First-principles data

| Formula | System | Functional | Remark | Result |
|---|---|---|---|---|
| bare Ru(0001) | surface Ru atom (bonded to H and 9 Ru; level with the adsorbate-free surface's top heavy atom) beside reacted GaEt3 (split into C2H5Ga (on Ru) and 2 × C2H5 (on Ru)), coverage 0.99 per nm² | RPBE ΔSCF on r2SCAN+rVV10 geometries | its lab check passed, but had no case like this; other products may be lower | core-level Ru 3d5/2 binding energy (from the Fermi level, calibrated to one measured line) 279.74 eV; core-level Ru 3d5/2 binding-energy shift (relative to the substrate's own line) -0.25 eV |
| pristine RuAl (110) facet | surface Ru atom (bonded to H, 6 Al and 4 Ru, and to Si of the adsorbate; 0.1 Å above the adsorbate-free surface's top heavy atom; one of 2 alike) beside reacted SiH2(NMe2)2 (split into C4H12N2Si (on Al and Ru) and 2 × H (on Ru)), coverage 1.00 × 10¹⁴ cm⁻² | PBEsol ΔSCF on r2SCAN+rVV10 geometries | its lab check passed, but had no case like this; its calibration, in a metal, may not carry over; other products may be lower | core-level Ru 3d5/2 binding energy (from the Fermi level, calibrated to one measured line) 278.88 eV |